* C15 HfFe2 (#227), neutral Hf_Fe, 24-atom host supercell, Fe-rich regime: SevenNet-l3i5 (machine-learned potential) formation energy E_f 2.71 eV
* AgF2 (#14), sheet, 1L nanosheet: PBE+D3(BJ) mean distance to the closest neighbouring atom 2.099 Å, thickness t measured between outermost atomic centres 1.837 Å, lattice parameter a 3.950 Å, b lattice parameter 5.982 Å